Simulation summary

Q: What does r2SCAN give for the Σ61 (954)[-111] symmetric tilt grain boundary in bcc Mo (remark: not checked against measurements)?
A: The work of separation to the crystal's plain, relaxed faces is 4.90 J/m² and the work of cleaving the perfect crystal on the boundary's planes is 6.41 J/m².